MnAl3, film with its surfaces parallel to the (100) planes, about 9 Å thick, with Ga for the outermost Al; r²SCAN (remark: doubtful); work function 3.81 eV
Ni3Si4 (space group C2/m); r²SCAN; density of states within about 0.2 eV of the Fermi level 0.316 states/eV per atom
tetragonal Nb2CrRu (space group P4/mmm, no. 123), (110)-oriented surface, 8.7 Å film; GGA-PBEsol; density of states within about 0.2 eV of the Fermi level 1.156 states/eV per atom
blue gold (AuIn2); OFR2 (remark: doubtful); density of states within about 0.4 eV of the Fermi level 0.310 states/eV per atom
RuPtAgAl (space group F-43m); GGA-PBEsol; density of states within about 0.4 eV of the Fermi level 0.883 states/eV per atom
monoclinic ordered In0.75Ga0.25As (space group Cm, no. 8), Pb at the Ga position (Pb_Ga) (site 1 of 2), 1 in 6; r2SCAN+rVV10 (remark: doubtful: it includes the strain energy of another functional's geometry); substitution energy 1.08 eV
hexagonal HfN (space group P63/mmc, no. 194); HSE (remark: doubtful); mean Fermi velocity 6.101 10⁵ m/s
tetragonal ordered AgIn0.5Ga0.5Te2 (space group I-42m, no. 121), (100)-oriented surface, 15.7 Å film; WC; ionization potential 4.41 eV